Relaxed structures from a DFT study of these cases, among others:
- the reaction O(surface) + H2S(g) → S(surface) + H2O(g) on initially bare tetragonal SrTiO3(001), SrO-ended, after replacing 0.8 O per nm² by S
- the reaction O(surface) + 1/2 S2(g) → S(surface) + 1/2 O2(g) on initially bare tetragonal SrTiO3(001), SrO-ended, after replacing 0.8 O per nm² by S
- the reaction O(surface) + H2S(g) → S(surface) + H2O(g) on initially bare tetragonal SrTiO3(001), SrO-ended, after replacing 2.5 O per nm² by S
- the reaction O(surface) + 1/2 S2(g) → S(surface) + 1/2 O2(g) on initially bare tetragonal SrTiO3(001), SrO-ended, after replacing 2.5 O per nm² by S
- the reaction O(surface) + H2S(g) → S(surface) + H2O(g) on initially bare tetragonal SrTiO3(001), SrO-ended, after replacing 5.0 O per nm² by S
- the reaction O(surface) + 1/2 S2(g) → S(surface) + 1/2 O2(g) on initially bare tetragonal SrTiO3(001), SrO-ended, after replacing 5.0 O per nm² by S
- the reaction O(surface) + H2S(g) → S(surface) + H2O(g) on initially bare tetragonal SrTiO3(001), SrO-ended, after replacing 7.4 O per nm² by S
- the reaction O(surface) + 1/2 S2(g) → S(surface) + 1/2 O2(g) on initially bare tetragonal SrTiO3(001), SrO-ended, after replacing 7.4 O per nm² by S

They can include metastable forms and reference structures, such as a clean host or a free molecule. Learned potentials proposed many of the starting structures, and made any amorphous part.

The surface at one coverage (O55SSr24Ti16), relaxed in r2SCAN+rVV10 with the first 40 atoms held:
96
Lattice="11.0046 0 0 0 11.0046 0 0 0 27" pbc="T T F"
O 5.495 0.001 2
O 10.998 0.001 2
O 2.754 2.752 2
O 8.257 2.752 2
O 5.495 5.503 2
O 10.998 5.503 2
O 2.754 8.255 2
O 8.257 8.255 2
Sr 2.751 0.003 2.193
Sr 8.253 0.003 2.193
Sr 5.499 2.754 2.193
Sr 11.001 2.754 2.193
Sr 2.751 5.505 2.193
Sr 8.253 5.505 2.193
Sr 5.499 8.256 2.193
Sr 11.001 8.256 2.193
Ti 5.501 0.002 3.918
Ti 11.003 0.002 3.918
O 1.31 1.441 3.95
O 6.812 1.441 3.95
Ti 2.749 2.753 3.918
Ti 8.252 2.753 3.918
Ti 5.501 5.505 3.918
Ti 11.003 5.505 3.918
O 1.31 6.943 3.95
O 6.812 6.943 3.95
Ti 2.749 8.256 3.918
Ti 8.252 8.256 3.918
O 4.061 1.313 3.957
O 9.564 1.313 3.957
O 4.188 4.064 3.958
O 9.69 4.064 3.958
O 1.437 4.192 3.951
O 6.939 4.192 3.951
O 4.061 6.816 3.957
O 9.564 6.816 3.957
O 4.188 9.567 3.958
O 9.69 9.567 3.958
O 1.437 9.694 3.951
O 6.939 9.694 3.951
Sr 8.253 0.001 5.922
Sr 2.752 0.055 5.93
Sr 5.502 2.749 5.922
O 2.745 2.753 5.911
O 8.247 2.753 5.89
Sr 11.003 2.753 5.922
Sr 2.747 5.448 5.93
O 0.031 5.533 5.916
O 5.476 5.534 5.916
Sr 8.25 5.502 5.922
Sr 5.555 8.251 5.931
O 8.248 8.255 5.911
Sr 10.948 8.256 5.93
O 0.03 10.977 5.916
O 5.475 10.979 5.916
O 2.745 8.255 5.965
O 6.931 1.325 7.831
O 9.678 1.431 7.827
O 6.825 4.074 7.831
O 9.573 4.179 7.827
Ti 2.749 8.253 7.807
O 1.429 1.322 7.879
O 4.176 1.431 7.872
Ti 8.253 2.75 7.875
Ti 2.751 2.75 7.93
O 1.322 4.074 7.875
O 4.07 4.182 7.874
Ti 0.001 5.503 7.936
Ti 5.5 5.502 7.935
O 6.93 6.828 7.876
O 9.681 6.934 7.875
Ti 8.253 8.252 7.931
O 6.821 9.575 7.879
O 9.573 9.682 7.872
Ti 0.001 11.002 7.936
Ti 5.5 11.002 7.936
O 1.447 6.838 7.973
O 4.165 6.953 7.968
O 1.333 9.556 7.973
O 4.051 9.671 7.969
Sr 8.253 0.033 9.637
Sr 5.536 2.75 9.636
Sr 10.969 2.75 9.636
Sr 8.253 5.465 9.636
Sr 2.751 0.066 9.722
Sr 2.752 5.437 9.722
Sr 5.567 8.249 9.721
Sr 10.938 8.251 9.722
O 5.57 0.075 9.819
O 10.928 0.075 9.819
O 2.751 2.753 9.836
O 8.253 2.754 9.798
O 5.569 5.433 9.819
O 10.927 5.433 9.819
O 8.253 8.257 9.836
S 2.75 8.254 10.664

The surface at one coverage (O53S3Sr24Ti16), relaxed in r2SCAN+rVV10 with the first 40 atoms held:
96
Lattice="11.0046 0 0 0 11.0046 0 0 0 27" pbc="T T F"
O 5.495 0.001 2
O 10.998 0.001 2
O 2.754 2.752 2
O 8.257 2.752 2
O 5.495 5.503 2
O 10.998 5.503 2
O 2.754 8.255 2
O 8.257 8.255 2
Sr 2.751 0.003 2.193
Sr 8.253 0.003 2.193
Sr 5.499 2.754 2.193
Sr 11.001 2.754 2.193
Sr 2.751 5.505 2.193
Sr 8.253 5.505 2.193
Sr 5.499 8.256 2.193
Sr 11.001 8.256 2.193
Ti 5.501 0.002 3.918
Ti 11.003 0.002 3.918
O 1.31 1.441 3.95
O 6.812 1.441 3.95
Ti 2.749 2.753 3.918
Ti 8.252 2.753 3.918
Ti 5.501 5.505 3.918
Ti 11.003 5.505 3.918
O 1.31 6.943 3.95
O 6.812 6.943 3.95
Ti 2.749 8.256 3.918
Ti 8.252 8.256 3.918
O 4.061 1.313 3.957
O 9.564 1.313 3.957
O 4.188 4.064 3.958
O 9.69 4.064 3.958
O 1.437 4.192 3.951
O 6.939 4.192 3.951
O 4.061 6.816 3.957
O 9.564 6.816 3.957
O 4.188 9.567 3.958
O 9.69 9.567 3.958
O 1.437 9.694 3.951
O 6.939 9.694 3.951
Sr 2.75 0.008 5.947
Sr 8.255 0.042 5.939
Sr 5.542 2.748 5.939
O 2.745 2.752 5.934
O 8.248 2.752 5.886
Sr 10.961 2.756 5.938
O 0.027 5.527 5.909
Sr 2.749 5.497 5.947
O 5.482 5.529 5.908
Sr 8.247 5.462 5.939
Sr 5.507 8.253 5.947
O 8.248 8.254 5.934
Sr 10.996 8.255 5.947
O 0.024 10.982 5.909
O 5.479 10.984 5.909
O 2.745 8.255 5.952
O 6.935 1.324 7.832
O 9.679 1.436 7.828
Ti 2.749 2.753 7.802
O 6.824 4.069 7.83
O 9.568 4.18 7.827
Ti 2.749 8.254 7.819
Ti 8.252 8.255 7.802
O 1.448 1.334 7.909
O 4.167 1.45 7.905
Ti 8.252 2.751 7.904
O 1.332 4.053 7.908
O 4.051 4.169 7.903
O 1.446 6.839 7.942
O 6.95 6.837 7.909
O 4.164 6.951 7.938
O 9.669 6.953 7.904
O 1.334 9.558 7.942
O 6.834 9.555 7.907
O 4.053 9.67 7.938
O 9.553 9.672 7.905
Ti 5.504 0.003 7.969
Ti 11.003 0.004 7.969
Ti 5.504 5.499 7.968
Ti 10.999 5.502 7.969
Sr 8.255 0.067 9.718
Sr 5.567 2.749 9.718
Sr 10.937 2.755 9.718
Sr 8.249 5.436 9.718
Sr 2.748 0.007 9.773
O 5.563 0.062 9.802
O 10.939 0.066 9.802
O 8.252 2.753 9.81
O 5.559 5.439 9.801
O 10.936 5.442 9.801
Sr 2.754 5.497 9.772
Sr 5.507 8.256 9.773
Sr 10.997 8.25 9.773
S 2.75 2.752 10.593
S 2.75 8.255 10.638
S 8.252 8.254 10.593

The surface at one coverage (O50S6Sr24Ti16), relaxed in r2SCAN+rVV10 with the first 40 atoms held:
96
Lattice="11.0046 0 0 0 11.0046 0 0 0 27" pbc="T T F"
O 5.495 0.001 2
O 10.998 0.001 2
O 2.754 2.752 2
O 8.257 2.752 2
O 5.495 5.503 2
O 10.998 5.503 2
O 2.754 8.255 2
O 8.257 8.255 2
Sr 2.751 0.003 2.193
Sr 8.253 0.003 2.193
Sr 5.499 2.754 2.193
Sr 11.001 2.754 2.193
Sr 2.751 5.505 2.193
Sr 8.253 5.505 2.193
Sr 5.499 8.256 2.193
Sr 11.001 8.256 2.193
Ti 5.501 0.002 3.918
Ti 11.003 0.002 3.918
O 1.31 1.441 3.95
O 6.812 1.441 3.95
Ti 2.749 2.753 3.918
Ti 8.252 2.753 3.918
Ti 5.501 5.505 3.918
Ti 11.003 5.505 3.918
O 1.31 6.943 3.95
O 6.812 6.943 3.95
Ti 2.749 8.256 3.918
Ti 8.252 8.256 3.918
O 4.061 1.313 3.957
O 9.564 1.313 3.957
O 4.188 4.064 3.958
O 9.69 4.064 3.958
O 1.437 4.192 3.951
O 6.939 4.192 3.951
O 4.061 6.816 3.957
O 9.564 6.816 3.957
O 4.188 9.567 3.958
O 9.69 9.567 3.958
O 1.437 9.694 3.951
O 6.939 9.694 3.951
O 0.001 0.003 5.93
O 5.503 0.003 5.896
O 2.745 2.752 5.926
O 8.248 2.752 5.926
O 0 5.505 5.896
O 5.504 5.505 5.93
O 2.746 8.254 5.926
O 8.248 8.254 5.925
Sr 2.768 0.001 5.956
Sr 5.502 2.734 5.956
Sr 11.003 2.768 5.956
Sr 2.734 5.501 5.956
Sr 8.27 5.504 5.956
Sr -0.001 8.236 5.957
Sr 5.501 8.27 5.956
Sr 8.236 11.003 5.956
Ti 2.75 2.751 7.833
Ti 8.254 2.752 7.832
Ti 2.752 8.254 7.832
Ti 8.253 8.253 7.833
Ti 0 -0.001 7.891
Ti 5.504 0.001 7.947
O 1.424 1.336 7.886
O 6.931 1.346 7.871
O 4.154 1.431 7.868
O 9.667 1.426 7.883
O 1.344 4.073 7.869
O 6.836 4.077 7.885
O 4.075 4.168 7.882
O 9.572 4.157 7.868
Ti 0.001 5.503 7.947
Ti 5.502 5.501 7.891
O 1.428 6.848 7.871
O 6.927 6.838 7.886
O 4.165 6.928 7.883
O 9.656 6.933 7.868
O 1.333 9.579 7.885
O 6.846 9.575 7.869
O 4.07 9.659 7.868
O 9.577 9.67 7.882
Sr 2.832 0.002 9.793
O 5.499 0.001 9.779
Sr 8.171 -0.001 9.793
Sr 5.504 2.669 9.793
Sr 11.001 2.833 9.793
Sr 2.669 5.501 9.793
Sr 8.335 5.505 9.793
O 11.002 5.503 9.779
Sr 0.002 8.171 9.793
Sr 5.499 8.335 9.792
S 11.003 0 10.374
S 5.501 5.502 10.374
S 2.75 2.752 10.501
S 8.253 2.752 10.502
S 2.75 8.254 10.502
S 8.252 8.254 10.5

The surface at one coverage (O47S9Sr24Ti16), relaxed in r2SCAN+rVV10 with the first 40 atoms held:
96
Lattice="11.0046 0 0 0 11.0046 0 0 0 27" pbc="T T F"
O 5.495 0.001 2
O 10.998 0.001 2
O 2.754 2.752 2
O 8.257 2.752 2
O 5.495 5.503 2
O 10.998 5.503 2
O 2.754 8.255 2
O 8.257 8.255 2
Sr 2.751 0.003 2.193
Sr 8.253 0.003 2.193
Sr 5.499 2.754 2.193
Sr 11.001 2.754 2.193
Sr 2.751 5.505 2.193
Sr 8.253 5.505 2.193
Sr 5.499 8.256 2.193
Sr 11.001 8.256 2.193
Ti 5.501 0.002 3.918
Ti 11.003 0.002 3.918
O 1.31 1.441 3.95
O 6.812 1.441 3.95
Ti 2.749 2.753 3.918
Ti 8.252 2.753 3.918
Ti 5.501 5.505 3.918
Ti 11.003 5.505 3.918
O 1.31 6.943 3.95
O 6.812 6.943 3.95
Ti 2.749 8.256 3.918
Ti 8.252 8.256 3.918
O 4.061 1.313 3.957
O 9.564 1.313 3.957
O 4.188 4.064 3.958
O 9.69 4.064 3.958
O 1.437 4.192 3.951
O 6.939 4.192 3.951
O 4.061 6.816 3.957
O 9.564 6.816 3.957
O 4.188 9.567 3.958
O 9.69 9.567 3.958
O 1.437 9.694 3.951
O 6.939 9.694 3.951
O 2.736 2.731 5.905
Sr 10.965 2.682 5.931
O 8.267 2.76 5.925
Sr 2.782 5.471 5.885
O 5.526 5.514 5.905
O 8.265 8.232 5.923
Sr 5.571 8.291 5.931
O 0.025 10.991 5.923
O 5.497 10.987 5.925
Sr 2.744 0.079 5.962
Sr 5.471 2.781 5.965
O 0.019 5.535 5.959
Sr 8.173 5.508 5.962
O 2.714 8.237 5.959
Sr 10.939 8.318 5.971
Sr 8.254 11.002 5.978
O 6.982 1.271 7.848
O 1.121 3.818 7.802
O 4.043 4.21 7.764
Ti 10.873 5.454 7.817
O 4.434 7.13 7.799
Ti 2.799 8.384 7.817
Ti 10.99 0.035 7.919
Ti 5.478 0.077 7.885
O 1.522 1.192 7.895
O 9.733 1.45 7.879
O 4.237 1.478 7.872
Ti 2.668 2.844 7.881
Ti 8.175 2.776 7.885
O 6.774 4.018 7.874
O 9.482 4.214 7.948
Ti 5.402 5.578 7.881
O 7.062 6.734 7.896
O 9.809 6.97 7.918
Ti 8.214 8.263 7.918
O 1.284 9.449 7.921
O 6.805 9.525 7.88
O 9.557 9.703 7.863
O 4.04 9.774 7.947
S 1.872 6.38 8.481
Sr 5.445 2.807 9.761
Sr 8.255 11.002 9.787
Sr 2.753 0.057 9.886
Sr 10.944 2.798 9.852
Sr 8.194 5.499 9.887
Sr 0.05 8.202 9.946
Sr 5.455 8.311 9.85
S 10.993 0.01 10.418
S 5.527 0.071 10.412
S 8.181 2.725 10.412
S 2.714 2.873 10.387
S 5.38 5.539 10.387
S 8.243 8.264 10.418
S 10.84 5.45 10.811
S 2.804 8.417 10.81
Sr 2.632 5.62 11.247

The surface at one coverage (O44S12Sr24Ti16), relaxed in r2SCAN+rVV10 with the first 40 atoms held:
96
Lattice="11.0046 0 0 0 11.0046 0 0 0 27" pbc="T T F"
O 5.495 0.001 2
O 10.998 0.001 2
O 2.754 2.752 2
O 8.257 2.752 2
O 5.495 5.503 2
O 10.998 5.503 2
O 2.754 8.255 2
O 8.257 8.255 2
Sr 2.751 0.003 2.193
Sr 8.253 0.003 2.193
Sr 5.499 2.754 2.193
Sr 11.001 2.754 2.193
Sr 2.751 5.505 2.193
Sr 8.253 5.505 2.193
Sr 5.499 8.256 2.193
Sr 11.001 8.256 2.193
Ti 5.501 0.002 3.918
Ti 11.003 0.002 3.918
O 1.31 1.441 3.95
O 6.812 1.441 3.95
Ti 2.749 2.753 3.918
Ti 8.252 2.753 3.918
Ti 5.501 5.505 3.918
Ti 11.003 5.505 3.918
O 1.31 6.943 3.95
O 6.812 6.943 3.95
Ti 2.749 8.256 3.918
Ti 8.252 8.256 3.918
O 4.061 1.313 3.957
O 9.564 1.313 3.957
O 4.188 4.064 3.958
O 9.69 4.064 3.958
O 1.437 4.192 3.951
O 6.939 4.192 3.951
O 4.061 6.816 3.957
O 9.564 6.816 3.957
O 4.188 9.567 3.958
O 9.69 9.567 3.958
O 1.437 9.694 3.951
O 6.939 9.694 3.951
O 0.001 0.006 6.168
Sr 8.379 0.124 6.195
Sr 10.864 2.615 6.19
O 8.249 2.755 6.172
Sr 5.628 2.882 6.175
Sr 8.12 5.372 6.215
O 5.504 5.508 6.168
Sr 2.876 5.627 6.195
Sr 5.362 8.118 6.19
O 2.746 8.257 6.172
Sr 0.125 8.385 6.176
Sr 2.618 10.874 6.215
S 2.756 2.748 6.277
S 0.01 5.499 6.277
S 8.258 8.251 6.277
S 5.512 11.001 6.277
O 9.645 1.4 8.176
O 6.876 4.135 8.178
O 4.143 6.903 8.176
O 1.374 9.638 8.178
Ti 8.204 2.719 8.278
Ti 5.452 5.471 8.281
Ti 2.702 8.221 8.278
Ti 10.955 10.973 8.281
O 6.905 1.394 8.431
O 4.138 4.164 8.427
O 1.403 6.896 8.431
O 9.64 9.666 8.427
O 1.375 1.369 8.47
O 9.61 4.137 8.467
O 6.877 6.871 8.47
O 4.108 9.639 8.467
O 4.137 1.381 8.666
Ti 2.655 2.744 8.652
O 1.374 4.12 8.668
Ti 10.91 5.497 8.652
O 9.639 6.883 8.666
Ti 8.157 8.247 8.652
O 6.876 9.622 8.668
Ti 5.407 11 8.652
Sr 8.233 0.007 10.319
Sr 10.963 2.739 10.33
Sr 5.484 2.76 10.316
Sr 2.73 5.51 10.319
Sr 8.213 5.491 10.334
Sr 5.46 8.242 10.33
Sr 10.986 8.262 10.316
Sr 2.711 10.993 10.334
S 10.978 -0.001 10.857
S 8.227 2.749 10.858
S 5.476 5.502 10.857
S 2.725 8.252 10.858
S 5.485 0 11.089
S 2.736 2.752 11.089
S 10.987 5.502 11.089
S 8.238 8.254 11.089

The surface at one coverage (O38S18Sr24Ti16), relaxed in r2SCAN+rVV10 with the first 40 atoms held:
96
Lattice="11.0046 0 0 0 11.0046 0 0 0 27" pbc="T T F"
O 5.495 0.001 2
O 10.998 0.001 2
O 2.754 2.752 2
O 8.257 2.752 2
O 5.495 5.503 2
O 10.998 5.503 2
O 2.754 8.255 2
O 8.257 8.255 2
Sr 2.751 0.003 2.193
Sr 8.253 0.003 2.193
Sr 5.499 2.754 2.193
Sr 11.001 2.754 2.193
Sr 2.751 5.505 2.193
Sr 8.253 5.505 2.193
Sr 5.499 8.256 2.193
Sr 11.001 8.256 2.193
Ti 5.501 0.002 3.918
Ti 11.003 0.002 3.918
O 1.31 1.441 3.95
O 6.812 1.441 3.95
Ti 2.749 2.753 3.918
Ti 8.252 2.753 3.918
Ti 5.501 5.505 3.918
Ti 11.003 5.505 3.918
O 1.31 6.943 3.95
O 6.812 6.943 3.95
Ti 2.749 8.256 3.918
Ti 8.252 8.256 3.918
O 4.061 1.313 3.957
O 9.564 1.313 3.957
O 4.188 4.064 3.958
O 9.69 4.064 3.958
O 1.437 4.192 3.951
O 6.939 4.192 3.951
O 4.061 6.816 3.957
O 9.564 6.816 3.957
O 4.188 9.567 3.958
O 9.69 9.567 3.958
O 1.437 9.694 3.951
O 6.939 9.694 3.951
O 8.236 2.734 5.827
O 5.462 5.416 5.837
Sr 8.358 0.035 5.876
Sr 2.936 5.603 5.918
Sr 5.546 8.018 5.87
Sr 10.961 8.382 5.861
O 10.937 0.044 5.998
O 2.75 8.294 6.013
O 8.2 8.263 5.966
Sr 2.542 10.992 6.036
Sr 5.714 2.903 6.062
Sr 8.103 5.269 6.117
Sr 10.761 2.648 6.219
S 2.849 2.866 6.494
S 5.479 10.937 6.473
S 0.076 5.652 6.553
O 6.9 6.811 7.66
O 4.159 6.961 7.73
O 9.578 9.406 7.742
O 1.282 9.434 7.786
Ti 8.103 8.186 7.895
Ti 2.878 8.262 7.923
Ti 10.934 10.526 8.208
O 6.616 4.227 8.254
S 1.391 1.285 8.549
Ti 5.505 5.787 8.515
S 8.621 0.973 8.599
S 9.516 3.984 8.675
O 6.927 9.363 8.691
O 3.857 9.651 8.695
Ti 5.478 10.479 8.918
Ti 2.903 3.207 9.03
O 4.043 4.585 9.019
S 5.235 1.836 9.098
Ti 7.482 2.863 9.187
O 1.431 4.274 9.2
Ti 0.096 5.515 9.444
S 9.241 7.18 9.692
S 1.719 7.295 9.672
S 5.698 6.802 10.495
Sr 10.778 2.3 10.718
S 10.83 10.354 10.71
Sr 2.636 10.261 10.846
Sr 8.124 9.712 10.915
S 2.671 2.49 11.336
S 5.451 10.453 11.33
S 7.929 2.688 11.442
Sr 3.182 5.527 11.544
S 10.987 5.091 11.732
Sr 7.924 5.564 11.953
Sr 5.301 2.28 12.34
Sr 10.992 7.925 12.342
S 2.692 8.248 12.973
S 8.296 8.137 13.305
S 5.388 4.925 13.402
Sr 5.437 7.851 13.389
